Calculated properties

When an In atom (bonded to 5 O at 2.11 to 2.23 Å) in amorphous In-Ga-Zn oxide (In:Ga:Zn = 10:1:1) (defect-free, quenched sample 7) is calculated with HSE06 on r2SCAN geometries (remark: such values missed their lab check, which had only other elements; a learned potential made the glass), the ¹¹⁵In quadrupole coupling C_Q (eQV_zz/h) is 340 MHz.
We ran LAK on r2SCAN geometries on an In atom (with a share of the trapped electrons; neighbours O at 2.12, 2.21, 2.22 and 2.34 Å; H at 2.11 Å; nearest metal Ga at 2.53 Å; 1.82 Å from the defect) at an O vacancy holding one H (charge -1; as H on metal; the missing O was bonded to 2 In and 1 Ga; nearest metals Ga at 1.7 Å, In at 1.8 Å, In at 2.2 Å, Ga at 3.1 Å and Ga at 3.4 Å) in amorphous In-Ga-Zn oxide (In:Ga:Zn = 3:2:1) (remark: such values missed their lab check, which had only other elements; a learned potential made the glass; it may ionize in a larger cell; metals trap two of the electrons, and in HSE06 such forms are almost never as stable as charge +1) and found that its ¹¹⁵In quadrupole coupling C_Q (eQV_zz/h) is -309 MHz and its quadrupolar asymmetry parameter η_Q is 0.65.
We ran HSE06 on r2SCAN geometries on an In atom (bonded to 6 O at 2.06 to 2.36 Å) in amorphous In-Ga oxide (In:Ga = 1:2) (defect-free, quenched sample 3) (remark: such values missed their lab check, which had only other elements; a learned potential made the glass) and found that its ¹¹⁵In quadrupole coupling C_Q (eQV_zz/h) is -302 MHz.
We ran HSE06 on r2SCAN geometries on an In atom (bonded to 6 O at 2.08 to 2.39 Å) in amorphous InGaO_x (In/Ga = 2/1) (defect-free, quenched sample 3) (remark: such values missed their lab check, which had only other elements; a learned potential made the glass) and found that its ¹¹⁵In quadrupole coupling C_Q (eQV_zz/h) is -145 MHz.